Simulation summary

Formula & Symmetry & System & Theory & Remark & Result \\
\hline
amorphous InGaZnO$_{4}$ generated with a cooling rate of 3 K/ps & - & Zn atom (neighbours O at 1.89, 1.91, 1.98 and 2.09 Å; nearest metal Zn at 2.68 Å), defect-free, quenched sample 2 & r2SCAN meta-GGA & not checked against measurements; a learned potential made the glass & initial-state Zn 1s binding-energy shift (relative to its element's mean in the defect-free film) -0.45 eV \\
diamond cubic elemental silicon & Fd-3m & complex formed by a N substitutional and interstitial C, charge +1, atom: C with 4 Si at 1.86 to 2.04 Å, part of the defect & r2SCAN ΔSCF & such values missed their lab check; one k-point can split like atoms by about 0.3 eV & core-level C 1s binding-energy shift (relative to C on Si's site at charge 0) 0.33 eV; initial-state part of the C 1s shift (relative to C on Si's site at charge 0) 0.27 eV; final-state (screening) part of the C 1s shift (relative to C on Si's site at charge 0) 0.06 eV \\
aqueous Al–N hydrolysis (cluster: Al(OH)$_{2}$(H$_{2}$O)-NHAl(OH)$_{2}$(H$_{2}$O), model for: AlN, reagent: H2O, assisting species: NH$_{3}$) & - & 3 further explicit waters, etchant at 1 mol/L, hydrolysis & ωB97M-V/SMD//B3LYP-D4 & this method missed its lab check; the metal has fewer neighbors than in many solids, so may react far more easily than its film; the metal may hold too few waters; ωB97M-V's barriers on metals are below measured ones; forms with a further bridge, which can be much lower, were left out & gas-phase electronic part of the Gibbs energy barrier at 25 °C 53.0 kJ/mol; continuum solvation part of the Gibbs energy barrier at 25 °C 9.7 kJ/mol; zero-point part of the Gibbs energy barrier at 25 °C -10.1 kJ/mol; thermal enthalpy part of the Gibbs energy barrier at 25 °C -1.5 kJ/mol; entropic (-TΔS) part of the Gibbs energy barrier at 25 °C 1.7 kJ/mol \\
the gas-phase reaction Ga(OMe)3 → GaH(OMe)2 + HCHO & - & - & r2SCAN-D4//PBE0-D3(BJ) & not checked against measurements & reaction enthalpy at 298 K 124.8 kJ/mol \\
gaseous InMe(OH)⁻ & - & singlet, anion of: hydroxo(methyl)indium & ωB97X-D3(BJ) & - & Hirshfeld charge on the In atom -0.10 e; Hirshfeld charge on the methyl ligand -0.44 e; Hirshfeld charge on the hydroxo ligand -0.46 e \\
amorphous Al$_{2}$O$_{3}$ surface bearing 7.2 OH groups per nm² & - & reaction Mo(MeCp)(CO)2(NO) → Mo(MeCp)(CO)(NO)* + CO (Mo(MeCp)(CO)2(NO) = dicarbonyl(methylcyclopentadienyl)(nitrosyl)molybdenum) at a full inhibitor layer of (dimethylamino)trimethylsilane (bound by SiMe3(NMe2) + H* → SiC3H9* + C2H7N; 2.7 per nm²), less one molecule per cell,, 1.11 nm² cell, gas at 10 Pa & transition-state theory on r2SCAN+rVV10 & not checked against measurements; one patch of a glass that a learned potential made; the slab has a lower form; with estimated vibrations & Arrhenius activation energy of desorption of the gaseous product (250 °C) 0.27 eV; log10 of the prefactor of desorption of the gaseous product in s⁻¹ (250 °C) 13.8; log10 of the rate constant of desorption of the gaseous product in s⁻¹ (250 °C) 11.2 \\
GaCl3 adsorbed on TiN(111), with a full layer of NH in the places of the next N & - & coverage 1.08 per nm², intact & rev-vdW-DF2 & not checked against measurements; an idealized termination; counts from the monomer, though the vapour can be largely dimers & adsorption energy (negative if bound) -1.56 eV \\
Ru(0001) surface with a 1/4 ML p(2×2) oxygen adlayer in hcp hollow sites & - & surface Ru atom (bonded to O and 9 Ru, and to Mo of the adsorbate; 1.2 Å below the adsorbate-free surface's top heavy atom) beside intact adsorbed Mo(NMe2)4, coverage 0.99 per nm² & r2SCAN+rVV10 & partly dissociated, with a bond stretched by over 18% & bond length Ru-O 2.04 Å; shortest bond length Ru-Ru 2.57 Å; longest bond length Ru-Ru 2.83 Å; bond length Ru-Mo (to the adsorbate) 2.48 Å \\
Ge-doped polar orthorhombic Hf$_{0.5}$Zr$_{0.5}$O$_{2}$ (Pca2₁) with Ge on 6.25% of cation sites & - & (111) film at +2% biaxial strain, one quasi-random Hf15Zr15Ge2O64 cell, uniform polarization reversal with the polar and spacer layers swapping roles & DFT-LDA & not checked against measurements & energy of the reversed state relative to the start, with the dopants left in place 0.6 meV per formula unit; spontaneous polarization (half the charge switched along c) 42.3 μC/cm² \\
clean C54-TiSi$_{2}$(001) & - & surface Ti atom (bonded to 8 Si, and to F of the adsorbate; 0.1 Å above the adsorbate-free surface's top heavy atom) beside adsorbed atomic F, coverage 0.64 per nm² & PBEsol ΔSCF on r2SCAN+rVV10 geometries & its lab check passed, but had no case like this; the thin slab distorts; the surface is metastable, as it has a lower form; its calibration, in a metal, may not carry over & core-level Ti 2p3/2 binding energy (from the Fermi level, calibrated to one measured line) 454.44 eV \\
gaseous Ir(OAc)2⁻ & - & singlet, anion of: bis(acetato)iridium & ωB97X-D3(BJ) & - & Ir-O distance (center to ligand) 2.130 Å; smallest O-Ir-O angle 61 degrees; largest O-Ir-O angle 180 degrees \\
gaseous Nb(O)H & - & name: hydridooxoniobium & r2SCAN-D4//ωB97X-D3(BJ) & not checked against measurements; a ground state's spin is unsure & adiabatic electron affinity 1.09 eV; anion vertical detachment energy 1.24 eV \\